Calculated properties

α-cristobalite SiO$_{2}$(101) surface with 4.9 single silanol groups per nm², C atom (bonded to 3 C and La; one of 3 alike) of intact adsorbed La(iPrCp)3, coverage 0.61 per nm² by r2SCAN ΔSCF on r2SCAN+rVV10 geometries (remark: not checked against measurements) → initial-state part of the C 1s shift (relative to C bonded to 3 C and La in gaseous La(iPrCp)3) 0.21 eV
clean (111) surface of copper, C atom (in CH3In; bonded to 3 H and In) of reacted InMe3 (split into CH3In (on Cu) and 2 × CH3 (on Cu)), coverage 1.14 per nm² by r2SCAN ΔSCF on r2SCAN+rVV10 geometries (remark: not checked against measurements; other products may be lower) → initial-state part of the C 1s shift (relative to C bonded to 3 H and In in gaseous InMe3, after adding the adsorbate-free surface's work function) 1.49 eV
amorphous Al2O3 with 7.2 F per nm², C atom (bonded to O and 2 C; one of 2 alike) of intact adsorbed acetylacetone (enol), coverage 0.90 per nm² by r2SCAN ΔSCF on r2SCAN+rVV10 geometries (remark: not checked against measurements; one small patch, and a learned potential made the glass; the surface is metastable, as it has a lower form) → initial-state part of the C 1s shift (relative to C bonded to O and 2 C in gaseous Hacac, 1.25, 1.43 and 1.50 Å from its heavy neighbours) 2.06 eV
clean (0001) surface of ruthenium, C atom (in C8H8O2Ru; bonded to H, 2 C and Ru; one of 4 alike) of reacted tricarbonyl(1,3-cyclohexadiene)ruthenium (split into C8H8O2Ru (on Ru) and CO (on Ru)), coverage 0.99 per nm² by r2SCAN ΔSCF on r2SCAN+rVV10 geometries (remark: not checked against measurements; other products may be lower) → initial-state part of the C 1s shift (relative to C bonded to H, 2 C and Ru in gaseous Ru(chd)(CO)3, 1.43, 1.51 and 2.22 Å from its heavy neighbours, after adding the adsorbate-free surface's work function) 0.87 eV
TiN(100) (clean surface), C atom (in C2F3O2; bonded to 3 F and C) of reacted CF3COOH (split into C2F3O2 (on Ti) and H (on N)), coverage 0.86 per nm² by r2SCAN ΔSCF on r2SCAN+rVV10 geometries (remark: not checked against measurements; other products may be lower) → initial-state component of the C 1s binding-energy shift with respect to C bonded to 3 F and another C in the free CF$_{3}$COOH molecule (vacuum-referenced by adding the adsorbate-free surface's work function) -1.19 eV
InGaZnO$_{4}$ (amorphous, 6.9 surface OH per nm²), C atom (in C5HF6O2; bonded to 3 F and C; one of 2 alike) of reacted hexafluoroacetylacetone (enol) (split into C5HF6O2 (on Ga) and H (on O)), coverage 0.86 per nm² by r2SCAN ΔSCF on r2SCAN+rVV10 geometries (remark: not checked against measurements; one small patch, and a learned potential made the glass; the surface is metastable, as it has a lower form; other products may be lower) → initial-state part of the C 1s shift (relative to C bonded to 3 F and C in gaseous Hhfac, 1.32, 1.34, 1.35 and 1.54 Å from its heavy neighbours) -0.27 eV
Mo(110) with one threefold-site O atom per two top-layer Mo atoms (2×1 periodicity), C atom (bonded to 3 H and Al; one of 2 alike) of intact adsorbed AlMe2(OiPr), coverage 0.89 per nm² by r2SCAN ΔSCF on r2SCAN+rVV10 geometries (remark: not checked against measurements; at best metastable, as a reacted form is lower) → initial-state part of the C 1s shift (relative to C bonded to 3 H and Al in gaseous AlMe2(OiPr), after adding the adsorbate-free surface's work function) 0.38 eV
clean (110) surface of tungsten, C atom (in C10H9ClHf; bonded to H, 2 C and Hf; one of 7 alike) of reacted HfCp2Cl2 (split into C10H9ClHf (on W), H (on W) and Cl (on W)), coverage 0.88 per nm² by r2SCAN ΔSCF on r2SCAN+rVV10 geometries (remark: not checked against measurements; other products may be lower) → initial-state part of the C 1s shift (relative to C bonded to H, 2 C and Hf in gaseous HfCp2Cl2, after adding the adsorbate-free surface's work function) 1.35 eV
4H-SiC (space group P63mc), C on Si's site next to N on C's site, 4H polytype, charge +1, on the Si site with 4 C at 1.88 to 1.89 Å and the C site with 4 Si at 1.88 to 1.90 Å, atom: C with 3 C at 1.53 Å, part of the defect by r2SCAN ΔSCF (remark: such values missed their lab check) → initial-state contribution to the C 1s core-level shift relative to the average over C sites in the perfect crystal 4.41 eV
clean (111) surface of rhodium, C atom (bonded to H, 2 C and Zr; one of 5 alike) of intact adsorbed ZrCp(NMe2)3, coverage 1.01 per nm² by r2SCAN ΔSCF on r2SCAN+rVV10 geometries (remark: not checked against measurements) → initial-state part of the C 1s shift (relative to C bonded to H, 2 C and Zr in gaseous ZrCp(NMe2)3, after adding the adsorbate-free surface's work function) 1.87 eV
distorted cubic TaN(100) without adsorbates, C atom (bonded to 3 H and Si, and to Ta of the surface; one of 2 alike) of intact adsorbed SiMe3(NHSiMe3), coverage 0.65 per nm² by r2SCAN ΔSCF on r2SCAN+rVV10 geometries (remark: not checked against measurements; the thin slab distorts; the surface is metastable, as it has a lower form; the slab is probably too thin, so it may be 0.4 eV off; at best metastable, as a reacted form is lower) → initial-state part of the C 1s shift (relative to C bonded to 3 H and Si in gaseous SiMe3(NHSiMe3), after adding the adsorbate-free surface's work function) 1.29 eV
Ir(111), with a quarter layer of O in fcc hollows (2×2), C atom (bonded to 3 H and N; C-N 1.45 Å; one of 4 alike) of intact adsorbed HfCp(NMe2)3, coverage 0.98 per nm² by r2SCAN ΔSCF on r2SCAN+rVV10 geometries (remark: not checked against measurements) → initial-state part of the C 1s shift (relative to C bonded to 3 H and N in gaseous HfCp(NMe2)3, after adding the adsorbate-free surface's work function) 1.65 eV
clean Si(100)-p(2×2) surface with asymmetric dimers, C atom (bonded to O, and to Si of the surface) of intact adsorbed CO, coverage 0.85 per nm² by r2SCAN ΔSCF on r2SCAN+rVV10 geometries (remark: not checked against measurements) → initial-state term of ΔE$_{B}$(C 1s) relative to C attached to O in CO gas 1.72 eV
hydroxylated monoclinic HfO2(-111), with 2.3 terminal OH and 2.3 bridging OH per nm², C atom (in CO2; bonded to 2 O, and to O of the surface) of reacted CO2 (turned into CHO3 (with OH from the slab, on Hf)), coverage 0.76 per nm² by r2SCAN ΔSCF on r2SCAN+rVV10 geometries (remark: not checked against measurements; other products may be lower) → initial-state C 1s chemical shift referenced to C bonded to 2 O atoms in the free CO$_{2}$ molecule 0.40 eV
SiO$_{2}$ on polar 4H-SiC surfaces, C atom (bonded to 1 H at 1.08 Å and 3 Si at 1.86 to 1.87 Å; bonded to the added H; 0.8 Å into the 4H-SiC from the interface at the C face (000-1) of 4H-SiC) at interstitial H (charge 0; spin moment 1 μB; 0.3 Å into the amorphous SiO2 from the interface at the C face (000-1) of 4H-SiC) in a stack by PBEsol ΔSCF on HSE06 geometries (remark: atoms' shifts narrowly missed their lab check; one small model of the interface) → C 1s binding-energy shift excluding final-state screening, vs. the same atom with no defect -0.50 eV, final-state contribution to the C 1s core-level shift relative to the same atom without the defect 0.21 eV
NiAl(110) (clean surface), C atom (in a molecule with no bond to the surface; bonded to 3 H and C; one of 2 alike) of intact adsorbed Ru(EtCp)2, coverage 1.08 per nm² by r2SCAN ΔSCF on r2SCAN+rVV10 geometries (remark: not checked against measurements) → initial-state part of the C 1s shift (relative to C bonded to 3 H and C in gaseous Ru(EtCp)2, after adding the adsorbate-free surface's work function) 0.42 eV
bare RuAl(110), C atom (bonded to 3 H and C) of intact adsorbed EtSH, coverage 1.00 per nm² by r2SCAN ΔSCF on r2SCAN+rVV10 geometries (remark: not checked against measurements; at best metastable, as a reacted form is lower) → initial-state part of the C 1s shift (relative to C bonded to 3 H and C in gaseous EtSH, after adding the adsorbate-free surface's work function) 1.08 eV
bare NiSi(010), in the setting Pnma, whose b is the shortest axis, C atom (bonded to H, 2 C and Ni; one of 8 alike) of intact adsorbed NiCp2, coverage 0.89 per nm² by r2SCAN ΔSCF on r2SCAN+rVV10 geometries (remark: not checked against measurements; the thin slab distorts; the surface is metastable, as it has a lower form; partly dissociated, with a bond stretched by over 18%) → C 1s binding-energy shift excluding final-state relaxation, with the pre-adsorption surface work function added (reference: C bonded to 4 H in gas-phase CH$_{4}$) 1.62 eV
adsorbate-free hexagonal La$_{2}$O$_{3}$(0001), C atom (in C2H6N; bonded to 3 H and N, and to La of the surface) of the adsorbed product of the step SiMe3(NMe2) → SiMe3* + NMe2*, coverage 0.83 per nm² by r2SCAN ΔSCF on r2SCAN+rVV10 geometries (remark: not checked against measurements; the product may have lower forms) → initial-state component of the C 1s chemical shift with respect to C with one N and 3 H neighbours in N,N-dimethyltrimethylsilylamine vapour 0.62 eV